Q: What does PBEsol give for CdZn₄SeTe₄ in #160?
A: The elastic constant C13 is 30.76 GPa, the elastic constant C33 is 93.29 GPa, the elastic constant C44 is 18.57 GPa, the Poisson's ratio (Hill average) is 0.311, the longitudinal speed of sound in a polycrystal is 3.698 km/s and the transverse speed of sound in a polycrystal is 1.938 km/s.

Task: estimate the PBEsol result for MnFeAl in #129.
Answer: elastic constant C13 145.1 GPa, elastic constant C33 253.4 GPa, elastic constant C44 155.9 GPa, largest spin moment on one atom 1.784 μB, Poisson's ratio (Hill average) 0.238 and longitudinal speed of sound in a polycrystal 6.929 km/s

Task: estimate the PBEsol result for VRh2Ga in P4/mmm.
Answer: elastic constant C13 187.8 GPa, elastic constant C33 314.2 GPa, elastic constant C44 130.0 GPa, Poisson's ratio (Hill average) 0.302, longitudinal speed of sound in a polycrystal 6.092 km/s and transverse speed of sound in a polycrystal 3.247 km/s

Q: What does rev-vdW-DF2 give for Cr₃TeSe₈ in #164?
A: The elastic constant C13 is 28.45 GPa, the elastic constant C33 is 52.25 GPa, the elastic constant C44 is 13.35 GPa, the largest spin moment on one atom is 2.593 μB and the Poisson's ratio (Hill average) is 0.308.

Task: estimate the r2SCAN result for MnCuIn₂ in #123.
Answer: elastic constant C13 58.90 GPa, elastic constant C33 80.39 GPa, elastic constant C44 27.59 GPa, largest spin moment on one atom 3.879 μB, energy of mixing from MnIn and CuIn in the P4/mmm structure -21.91 meV/atom and Poisson's ratio (Hill average) 0.334

Task: estimate the PBEsol result for SrAuAg in #187.
Answer: elastic constant C13 32.86 GPa, elastic constant C33 48.59 GPa, elastic constant C44 22.30 GPa, Poisson's ratio (Hill average) 0.331, longitudinal speed of sound in a polycrystal 3.001 km/s and transverse speed of sound in a polycrystal 1.508 km/s

Task: estimate the PBEsol result for Sc₄InAl₃N₈ in #160.
Answer: elastic constant C13 94.18 GPa, elastic constant C33 488.9 GPa, elastic constant C44 146.4 GPa and Poisson's ratio (Hill average) 0.217

Q: What does PBEsol give for FeNbGe₂ in #129?
A: The elastic constant C13 is 112.1 GPa, the elastic constant C33 is 230.8 GPa, the elastic constant C44 is 104.2 GPa, the largest spin moment on one atom is 2.482 μB, the Poisson's ratio (Hill average) is 0.280 and the longitudinal speed of sound in a polycrystal is 5.796 km/s.

Q: What does PBEsol give for SrPdP in #187?
A: The elastic constant C13 is 43.90 GPa, the elastic constant C33 is 102.8 GPa, the elastic constant C44 is 33.03 GPa, the Poisson's ratio (Hill average) is 0.313, the longitudinal speed of sound in a polycrystal is 4.730 km/s and the transverse speed of sound in a polycrystal is 2.466 km/s.

Q: What does PBEsol give for CaLa₂P in #166?
A: The elastic constant C13 is 15.21 GPa, the elastic constant C33 is 39.73 GPa, the elastic constant C44 is 8.73 GPa, the Poisson's ratio (Hill average) is 0.295, the longitudinal speed of sound in a polycrystal is 3.176 km/s and the transverse speed of sound in a polycrystal is 1.713 km/s.

Task: estimate the vdW-DF3-opt2 result for NaIrS₂ in #164.
Answer: elastic constant C13 41.27 GPa, elastic constant C33 97.12 GPa, elastic constant C44 30.24 GPa, Poisson's ratio (Hill average) 0.273, longitudinal speed of sound in a polycrystal 4.542 km/s and transverse speed of sound in a polycrystal 2.539 km/s

Task: estimate the PBEsol result for MgTl₂ZnF₆ in #123.
Answer: elastic constant C13 58.98 GPa, elastic constant C33 122.4 GPa, elastic constant C44 37.65 GPa and Poisson's ratio (Hill average) 0.311

Q: What does PBEsol give for MnIn in #123?
A: The elastic constant C13 is 71.84 GPa, the elastic constant C33 is 130.2 GPa, the elastic constant C44 is 71.66 GPa, the largest spin moment on one atom is 2.870 μB, the Poisson's ratio (Hill average) is 0.258 and the longitudinal speed of sound in a polycrystal is 4.456 km/s.

Q: What does HSE06 give for Hf₂CrIr in #123?
A: The elastic constant C13 is 108.9 GPa, the elastic constant C33 is 293.5 GPa, the elastic constant C44 is 100.8 GPa, the largest spin moment on one atom is 2.125 μB, the Poisson's ratio (Hill average) is 0.272 and the longitudinal speed of sound in a polycrystal is 4.397 km/s.

Q: What does PBEsol give for Ag₂CuPS₄ in #82?
A: The elastic constant C13 is 65.83 GPa, the elastic constant C33 is 84.96 GPa, the elastic constant C44 is 11.40 GPa, the Poisson's ratio (Hill average) is 0.410, the longitudinal speed of sound in a polycrystal is 4.495 km/s and the transverse speed of sound in a polycrystal is 1.757 km/s.

Q: What does PBEsol give for PbHgSSe in #156?
A: The elastic constant C13 is 37.18 GPa, the elastic constant C33 is 75.20 GPa, the elastic constant C44 is 12.26 GPa and the Poisson's ratio (Hill average) is 0.361.

Task: estimate the r2SCAN result for VCo₈ in #139 (remark: doubtful).
Answer: elastic constant C13 154.2 GPa, elastic constant C33 270.1 GPa, elastic constant C44 162.2 GPa, largest spin moment on one atom 1.771 μB, Poisson's ratio (Hill average) 0.264 and longitudinal speed of sound in a polycrystal 6.241 km/s

Q: What does r2SCAN give for WNi₂ in #191?
A: The elastic constant C13 is 139.6 GPa, the elastic constant C33 is 581.1 GPa, the elastic constant C44 is 67.09 GPa, the Poisson's ratio (Hill average) is 0.330, the longitudinal speed of sound in a polycrystal is 5.513 km/s and the transverse speed of sound in a polycrystal is 2.779 km/s.

Task: estimate the PBEsol result for Co₂Pt₃ in #139.
Answer: elastic constant C13 193.6 GPa, elastic constant C33 360.6 GPa, elastic constant C44 135.9 GPa, largest spin moment on one atom 1.949 μB, Poisson's ratio (Hill average) 0.297 and longitudinal speed of sound in a polycrystal 4.919 km/s

Q: What does PBEsol give for Na₆OTe₂ in #164?
A: The elastic constant C13 is 16.50 GPa, the elastic constant C33 is 41.82 GPa, the elastic constant C44 is 17.68 GPa, the Poisson's ratio (Hill average) is 0.243, the longitudinal speed of sound in a polycrystal is 3.818 km/s and the transverse speed of sound in a polycrystal is 2.224 km/s.

Task: estimate the rVV10 result for Ge₂Bi₂S₂Te₃ in #160.
Answer: elastic constant C13 23.92 GPa, elastic constant C33 38.19 GPa, elastic constant C44 16.87 GPa and Poisson's ratio (Hill average) 0.306

Task: estimate the PBEsol result for CaCo4As2 in P42/mnm.
Answer: elastic constant C13 119.8 GPa, elastic constant C33 304.6 GPa, elastic constant C44 96.98 GPa, largest spin moment on one atom 0.294 μB, Poisson's ratio (Hill average) 0.276 and longitudinal speed of sound in a polycrystal 6.087 km/s

Q: What does PBEsol give for BaHfV₂O₈ in #164?
A: The elastic constant C13 is 38.23 GPa, the elastic constant C33 is 99.67 GPa, the elastic constant C44 is 24.82 GPa and the Poisson's ratio (Hill average) is 0.324.

Task: estimate the PBEsol result for NaAcPo₂ in #166.
Answer: elastic constant C13 16.38 GPa, elastic constant C33 29.20 GPa, elastic constant C44 13.84 GPa, Poisson's ratio (Hill average) 0.267, longitudinal speed of sound in a polycrystal 2.402 km/s and transverse speed of sound in a polycrystal 1.354 km/s

Task: estimate the PBEsol result for CoPt₅Ni₄ in #123.
Answer: elastic constant C13 195.6 GPa, elastic constant C33 321.9 GPa, elastic constant C44 136.9 GPa, largest spin moment on one atom 1.929 μB and Poisson's ratio (Hill average) 0.309

Q: What does PBEsol give for FeCo₄ in #164?
A: The elastic constant C13 is 101.1 GPa, the elastic constant C33 is 395.8 GPa, the elastic constant C44 is 63.46 GPa, the largest spin moment on one atom is 2.197 μB, the Poisson's ratio (Hill average) is 0.326 and the longitudinal speed of sound in a polycrystal is 5.902 km/s.

Q: What does PBEsol give for Fe₄Rh₅Zn in #123?
A: The elastic constant C13 is 181.6 GPa, the elastic constant C33 is 300.1 GPa, the elastic constant C44 is 126.4 GPa, the largest spin moment on one atom is 3.209 μB, the Poisson's ratio (Hill average) is 0.316 and the longitudinal speed of sound in a polycrystal is 5.816 km/s.

Task: estimate the PBEsol result for MgZnSe₂ in #122.
Answer: elastic constant C13 48.38 GPa, elastic constant C33 70.20 GPa, elastic constant C44 29.05 GPa, Poisson's ratio (Hill average) 0.340, longitudinal speed of sound in a polycrystal 4.418 km/s and transverse speed of sound in a polycrystal 2.174 km/s

Task: estimate the PBEsol result for Cd2Zn2Se3Te in R3m.
Answer: elastic constant C13 35.94 GPa, elastic constant C33 94.11 GPa, elastic constant C44 16.77 GPa, Poisson's ratio (Hill average) 0.338, longitudinal speed of sound in a polycrystal 3.769 km/s and transverse speed of sound in a polycrystal 1.866 km/s

Q: What does PBEsol give for CsRbAuCl in #160?
A: The elastic constant C13 is 10.79 GPa, the elastic constant C33 is 18.97 GPa, the elastic constant C44 is 10.11 GPa, the Poisson's ratio (Hill average) is 0.300, the longitudinal speed of sound in a polycrystal is 2.108 km/s and the transverse speed of sound in a polycrystal is 1.126 km/s.

Task: estimate the PBEsol result for CaLaCo₄P₄ in #123.
Answer: elastic constant C13 97.85 GPa, elastic constant C33 135.3 GPa, elastic constant C44 93.87 GPa, largest spin moment on one atom 0.484 μB, Poisson's ratio (Hill average) 0.257 and longitudinal speed of sound in a polycrystal 5.955 km/s

Task: estimate the r2SCAN result for Y₂Co₂Ga in #127 (remark: doubtful: it relaxed to a cell whose proportions differ from the given one's by over 8%).
Answer: elastic constant C13 72.00 GPa, elastic constant C33 100.2 GPa, elastic constant C44 54.55 GPa, highest zone-centre vibration of the computed cell 241.5 cm⁻¹, largest spin moment on one atom 1.463 μB and Poisson's ratio (Hill average) 0.324